Computed values

| Formula | Symmetry | Theory | μ0M [T] | Spin polarization ratio at the Fermi level [%] |
|---|---|---|---|---|
| MnCrNbTa | #99 | DFT-r2SCAN | 0.14 | -47 |
| CrV3S6 | P1 | DFT-r2SCAN | 0.61 | 100 |